Simulation summary

At the r2SCAN level, La2Pt5Si [Imm2] shows a C11 of 222 GPa, a C12 of 114 GPa, a C13 of 78.7 GPa, a C22 of 182 GPa, a C23 of 103 GPa and a C33 of 154 GPa. At the HSE06 level, BaCo3(CO3)4 [R3] shows a theoretical band-gap energy of 4.62 eV.